First-principles data

BaCaSe2O6 [R-3, No. 148]; DFT-PBEsol; C13: 36.99 GPa; C33: 55.28 GPa; C44: 19.82 GPa; polycrystalline Poisson's ratio ν (Hill average): 0.309; polycrystalline longitudinal elastic wave velocity vl: 4.443 km s⁻¹; isotropic aggregate VS: 2.335 km s⁻¹
La2ScZn [P4mm]; DFT-PBEsol; C13: 28.97 GPa; C33: 45.63 GPa; C44: 34.80 GPa; unscreened plasma energy averaged over polarisation directions: 3.871 eV; basal-plane Drude plasma energy ħω_p: 4.209 eV; c-axis unscreened plasma energy: 3.087 eV
SrGaAlS4 [P4/nbm, No. 125]; DFT-PBEsol; C13: 18.36 GPa; C33: 115.9 GPa; C44: 21.48 GPa; polycrystalline Poisson's ratio ν (Hill average): 0.245; polycrystalline longitudinal elastic wave velocity vl: 4.665 km s⁻¹; isotropic aggregate VS: 2.713 km s⁻¹
Be2Cd2HgS5 [R3m]; DFT-PBEsol; C13: 50.94 GPa; C33: 157.4 GPa; C44: 19.22 GPa; polycrystalline Poisson's ratio ν (Hill average): 0.350; polycrystalline longitudinal elastic wave velocity vl: 4.430 km s⁻¹; isotropic aggregate VS: 2.127 km s⁻¹
Co2Ni3Ag [P4/mmm, No. 123]; DFT-PBEsol; C13: 164.3 GPa; C33: 260.3 GPa; C44: 110.3 GPa; largest single-site spin moment (m_max): 1.746 μB; polycrystalline Poisson's ratio ν (Hill average): 0.311; polycrystalline longitudinal elastic wave velocity vl: 5.701 km s⁻¹
RbKZn2P2 [P-3m1, No. 164]; DFT-PBEsol; C13: 10.69 GPa; C33: 53.29 GPa; C44: 17.47 GPa; polycrystalline Poisson's ratio ν (Hill average): 0.215; polycrystalline longitudinal elastic wave velocity vl: 4.675 km s⁻¹; isotropic aggregate VS: 2.816 km s⁻¹
Sr2MnO2Cl2 [I4/mmm]; DFT-PBEsol; C13: 31.47 GPa; C33: 75.52 GPa; C44: 25.52 GPa; largest single-site spin moment (m_max): 3.481 μB; polycrystalline Poisson's ratio ν (Hill average): 0.247; polycrystalline longitudinal elastic wave velocity vl: 4.697 km s⁻¹
KLiCdO2 [P3m1]; DFT-PBEsol; C13: 44.61 GPa; C33: 119.1 GPa; C44: 35.29 GPa; polycrystalline Poisson's ratio ν (Hill average): 0.280; polycrystalline longitudinal elastic wave velocity vl: 4.942 km s⁻¹; isotropic aggregate VS: 2.730 km s⁻¹
Al7P2As3Sb2 [R3m, No. 160]; DFT-PBEsol; C13: 36.67 GPa; C33: 136.0 GPa; C44: 31.98 GPa; polycrystalline Poisson's ratio ν (Hill average): 0.271; empirical-model Hv: 5.582 GPa; polycrystalline longitudinal elastic wave velocity vl: 5.734 km s⁻¹
Mg2Be2SSe3 [P3m1, No. 156]; DFT-PBEsol; C13: 37.77 GPa; C33: 135.3 GPa; C44: 11.85 GPa; polycrystalline Poisson's ratio ν (Hill average): 0.345; polycrystalline longitudinal elastic wave velocity vl: 5.140 km s⁻¹; isotropic aggregate VS: 2.497 km s⁻¹
YGa6AlN8 [P-42m]; DFT-PBEsol; C13: 142.2 GPa; C33: 238.6 GPa; C44: 94.04 GPa; polycrystalline Poisson's ratio ν (Hill average): 0.311; polycrystalline longitudinal elastic wave velocity vl: 7.007 km s⁻¹; isotropic aggregate VS: 3.669 km s⁻¹
Zn2SiO4 [I-42m, No. 121]; DFT-PBEsol; C13: 97.84 GPa; C33: 129.9 GPa; C44: 55.12 GPa; polycrystalline Poisson's ratio ν (Hill average): 0.352; polycrystalline longitudinal elastic wave velocity vl: 6.026 km s⁻¹; isotropic aggregate VS: 2.879 km s⁻¹
ZrRh2Li [P4/mmm, No. 123]; DFT-HSE06; C13: 131.3 GPa; C33: 233.5 GPa; C44: 67.81 GPa; polycrystalline Poisson's ratio ν (Hill average): 0.320; polycrystalline longitudinal elastic wave velocity vl: 5.274 km s⁻¹; isotropic aggregate VS: 2.715 km s⁻¹
ZrAu2 [I4/mmm, No. 139]; DFT-PBEsol; C13: 129.2 GPa; C33: 292.5 GPa; C44: 68.62 GPa; polycrystalline Poisson's ratio ν (Hill average): 0.399
MoRuSi [I4mm, No. 107]; DFT-PBEsol; C13: 208.6 GPa; C33: 390.3 GPa; C44: 143.3 GPa; unscreened plasma energy averaged over polarisation directions: 4.821 eV; basal-plane Drude plasma energy ħω_p: 5.254 eV; c-axis unscreened plasma energy: 3.811 eV
Be4Zn2S3Se3 [P3m1, No. 156]; DFT-PBEsol; C13: 40.03 GPa; C33: 182.4 GPa; C44: 37.76 GPa; polycrystalline Poisson's ratio ν (Hill average): 0.264; polycrystalline longitudinal elastic wave velocity vl: 5.906 km s⁻¹; isotropic aggregate VS: 3.347 km s⁻¹